Simulation summary

aluminium monoxycarbide (R-3m), +2.25% biaxial strain in the (10-10) plane, other dimensions held; hybrid DFT (HSE06); calculated band gap 1.5 eV
HfZrB2 (Amm2); hybrid DFT (HSE06); calculated band gap 0.0 eV
CaSiP2O8 (C2/m); r2SCAN+D3(BJ)-ATM; calculated band gap 6.5 eV
hcp nickel, +4.5% shear strain between [1-100] and [11-20]; PBEsol+DMFT; calculated band gap 0.0 eV [observed: unstrained Ni (phase not stated): band gap = 0 eV (a metal, no gap)]
Ni5Li (P4/mmm); DFT (PBEsol); calculated band gap 0.0 eV
NiAs-type magnesium selenide; DD-r2SCANH; calculated band gap 4.0 eV [observed: MgSe (zinc blende, F-43m): band gap = 4.05 eV (300 K)]
CoAg3C6N6 (P-31m); DD-RSH-CAM; calculated band gap 6.9 eV
dibarium germanate (I4/mmm); GW (G0W0@PBEsol); calculated band gap 4.2 eV